First-principles data

transition-state theory on rev-vdW-DF2//r2SCAN+rVV10 (no better than guessing on published processes) run on a-WO3 (4.1 OH/nm², model of W native oxide) vs. a-SiO2 (4.1 OH/nm²), initial uptake of bis(acetylacetonato)dicarbonylruthenium with no inhibitor, partial pressure of the precursor: 10 Pa (remark: this method missed its lab check on sticking probabilities; first steps on ideal surfaces, not a film's selectivity; one patch of a glass that a learned potential made; the limits are for a further step that takes 1 s or no time; the slab has a lower form; this approach missed its lab check on selectivity; uptake on SiO2 is rough; uptake on oxidised W may be too high) finished: lower bound on log₁₀(r_W,ox/r_SiO2) for oxidized W at 150 °C = 0.0, upper limit of log10 of the uptake rate on oxidized W over that on SiO2 at 150 °C = 5.9